r²SCAN+rVV10 gives a 2D Ga$_{2}$S$_{3}$ monolayer of the α-In$_{2}$Se$_{3}$ structure type (at +4% biaxial strain, uniform polarization reversal at fixed lattice, starting with the fourfold metal below and sixfold above, s is the path length over all atoms) (remark: not checked against measurements) an energy relative to the start at s = 2.22 Å of 9.8 meV per 5-atom cell.